Compound  Symmetry  Method  Result
YTaGe  No. 129  HISS  min. optical phonon freq. at Γ (imag. as negative) 118.4 cm⁻¹
NaMg2Zn2Bi3  No. 166  PET-MAD-S 1.6 (machine-learned potential)  min. optical phonon freq. at Γ (imag. as negative) 30.28 cm⁻¹
Mg2CdZn2O5  I-4m2  SevenNet-0 (machine-learned potential)  min. optical phonon freq. at Γ (imag. as negative) 68.56 cm⁻¹
Ac2SiCl2  No. 164  rev-vdW-DF2  min. optical phonon freq. at Γ (imag. as negative) 64.91 cm⁻¹
Cd3Sn2Se2Te3  C2/m  PBEsol  min. optical phonon freq. at Γ (imag. as negative) 17.35 cm⁻¹
C20H28F2O4  No. 14  HSE06+D3(BJ)  min. optical phonon freq. at Γ (imag. as negative) 28.22 cm⁻¹
TiTaNiSi5  No. 123  SevenNet-0 (machine-learned potential)  min. optical phonon freq. at Γ (imag. as negative) -87.29 cm⁻¹
CdAuGa  No. 62  SevenNet-l3i5 (machine-learned potential)  min. optical phonon freq. at Γ (imag. as negative) 29.05 cm⁻¹
Ba2SrCl6  No. 189  PBEsol  min. optical phonon freq. at Γ (imag. as negative) 55.92 cm⁻¹; mean electronic dielectric constant ε∞ 3.436; direction-averaged n(0) 1.854; birefringence Δn (ne − no) -0.033
Sc2Ge2S7  No. 12  MACE-MPA-0 (machine-learned potential)  min. optical phonon freq. at Γ (imag. as negative) -181.8 cm⁻¹
CrMnAl2  P4/mmm  PET-OMat-S (machine-learned potential)  min. optical phonon freq. at Γ (imag. as negative) 170.0 cm⁻¹
Zr2TiPd2Ni2As4  No. 6  PBEsol  min. optical phonon freq. at Γ (imag. as negative) 94.27 cm⁻¹; reflectance R at λ = 589 nm 52.45 %; RI at 589 nm 3.432; optical extinction coefficient at a wavelength of 589 nm 3.037; RI at 193 nm 1.852; optical extinction coefficient at a wavelength of 193 nm 2.149